NiAu2Zn3, slab cut parallel to the (101) plane, slab thickness of about 9 Å, surface indexed in the ordered cell; HSE03; theoretical E_g: 0.00 eV
tetragonal Sc3PdGa2 (P4/mmm); PBEsol+DMFT; largest paramagnetic-state d-shell local moment at long times: 0.017 μB; largest instantaneous d-electron local moment: 0.771 μB; QP mass enhancement: 1.003
tetragonal YNiP2(1 0 0) (I-4m2), 3.8 Å thin film; LDA (remark: doubtful: it includes the strain energy of another functional's geometry); E_surf: 1.49 J m⁻²
cubic WZn6 (Fm-3m), tantalum replacing tungsten (Ta_W), on 1 of 4 sublattice sites; LDA (remark: doubtful: it includes the strain energy of another functional's geometry); ΔE_sub: 0.34 eV